Simulation summary

Formula, Space group, Theory, Result
Y2Au3Zn6, "P-62m, no. 189", r2SCAN meta-GGA, Y 4d contribution to N(EF) in states per eV per Y atom 1.09; Au 5d contribution to N(EF) in states per eV per Au atom 0.077; Zn 3d contribution to N(EF) in states per eV per Zn atom 0.008
Ti6FeS2, "P-62m, no. 189", r2SCAN meta-GGA, color coordinate L* 80; colour parameter a* 1; b* value 6; chroma in the CIE L*a*b* colour space 6